r²SCAN gives Hf3SnN2 in P63/mmc a ρ of 12.71 g/cm^3, an E_coh of 6.68 eV per atom and a DOS at the Fermi level of 0.243 per eV per atom.
PET-MAD predicts that the (11-20) surface of Y2MgO2Se2 in R-3m has a non-dissociative H2 adsorption energy for structures optimised and evaluated with a machine-learning interatomic potential of -0.17 eV.
r²SCAN+rVV10 predicts that HfZr3O in Pm-3m has a net magnetic moment μ of 0.00 Bohr magnetons per atom.
r²SCAN predicts that thorium beryllium gallium silicide (Th3Be2GaSi4) in P-3m1, no. 164 has a formation enthalpy of -0.55 eV per atom.
r²SCAN gives Pd9Au2Hg2InSb2 in Amm2, no. 38 a ρ of 12.30 g/cm^3, a decomposition energy ΔEd (compound minus competing phases) of 57 meV atom⁻¹, an E_coh of 3.58 eV per atom and a DOS at the Fermi level of 0.29 per eV per atom.
r²SCAN+rVV10 gives In7AsP6 in R3, no. 146 a compression modulus of 69 GPa.
r²SCAN gives YPd in Cmcm a ρ of 7.27 g/cm^3, a decomposition energy ΔEd (compound minus competing phases) of -62 meV atom⁻¹, an E_coh of 5.03 eV per atom and a DOS at the Fermi level of 0.65 per eV per atom.
HSE06, as a correction to r²SCAN+rVV10 predicts that the (10-10) surface of wurtzite MgTe (against: CdTe) has an ionization energy I from DFT-HSE06 of 6.43 eV and an EA (HSE06) of 3.07 eV.
r²SCAN+rVV10 gives the (10-10) surface of NaGeP in P63mc a surface energy γ of 0.81 J m⁻².
r²SCAN gives technetium aluminum germanide (Tc9Al8Ge10) in Cm, no. 8 a ρ of 7.91 g/cm^3, a decomposition energy ΔEd (compound minus competing phases) of 33 meV atom⁻¹, an E_coh of 4.98 eV per atom and a DOS at the Fermi level of 0.22 per eV per atom.
r²SCAN gives the (211) surface of intermetallic BaHg in Pm-3m, no. 221 an E_vac − EF of 2.39 eV.
r²SCAN predicts that Y2TiN2Se2 in I4_1/acd, no. 142 has a mean atomic volume of 17.4 Å3/atom.
r²SCAN predicts that AcAl4 in Imma has a formation enthalpy of -0.24 eV per atom.
r²SCAN predicts that the (111) surface of intermetallic NaAu2 in Fd-3m, no. 227 has a surface energy γ of 0.76 J m⁻².
r²SCAN+rVV10 gives PbLa2Sb2Te3 in P4/nmm, no. 129 a mean atomic volume of 31.7 Å3/atom.
r²SCAN predicts that hafnium indium carbide (Hf4In3C2) in P-6m2, no. 187 has a r2SCAN full-QHA average linear CTE at 300 K of 7.7 ppm/°C, a percentage of the positive CTE contribution offset by negative-Grüneisen modes at 300 K (r2SCAN) of 1 %, a min. directional CLTE (r2SCAN, 300 K) of 7.2 ppm/°C and a highest linear thermal expansivity over all directions at 300 K from r2SCAN of 7.5 ppm/°C.